{"compound": "free-standing wurtzite (P6_3mc) GaN(0001) slab with 4 cation layers", "system": "(2×2) surface cell of 35 Å², F⁻ added to the positive face and H⁺ to the negative face, 3 of each", "method": "r²SCAN+rVV10", "remark": "not checked against measurements", "E_surf (mean of both faces, relative to the crystal and free HF at 0 K) [J/m²]": 0.2, "total energy referenced to the bulk P63mc wurtzite crystal and isolated HF molecules (T = 0 K) [meV per cation]": 68.2}
{"compound": "a free-standing (111) film of 5 cation layers cut from non-polar orthorhombic (Pbcn) HfO2", "system": "indexed on a 4.9 × 5.7 × 5.2 Å cell, at +1.5% biaxial strain, bare", "method": "PBEsol on r²SCAN+rVV10 geometries", "remark": "not checked against measurements", "E_surf (mean of both faces, relative to the equally strained crystal) [J/m²]": 1.4, "total energy referenced to the zero-strain bulk monoclinic phase (space group P21/c) [meV per cation]": 570.5, "relative energy of the identically strained bulk counterpart (unstrained monoclinic P21/c bulk taken as zero) [meV per cation]": 148.2, "absolute vacuum-level difference between the two surfaces [eV]": 0.00}
{"compound": "tungsten silicide (WSi₂)", "space_group": "I4/mmm", "system": "(112) slab, outer planes as cut: W/Si/Si/W at depths of 0.0/0.7/1.3/2.0 Å, axes: 3.2 × 3.2 × 7.9 Å", "method": "RPBE//rev-vdW-DF2", "remark": "not checked against measurements", "E_surf (at mid-range chemical potentials) [J/m²]": 3.1}
{"compound": "a free-standing (010) film of 7 cation layers cut from θ (C2/m) Al2O3", "system": "indexed on a 11.8 × 2.9 × 5.6 Å cell, bare", "method": "one-shot HSE06 on r²SCAN+rVV10 orbitals and geometries", "remark": "not checked against measurements; it may have no barrier to the lower form; only metastable", "E_surf (mean of both faces) [J/m²]": 2.0, "energy relative to the bulk α (corundum, R-3c) phase [meV per cation]": 605.6}